Calculated properties

compound, case, functional, remark, "E(0/-2) − E_V, with E_V of amorphous Si3N4 [eV]"
"As-for-Si substitution at an undercoordinated Si site (three Si–N back bonds, one dangling bond) near the interface in SiO2-capped Si3N4", 6.8 Å into the a-Si3N4 from interface 1, hybrid DFT (HSE06), one site in one model; this method missed its lab check, 3.14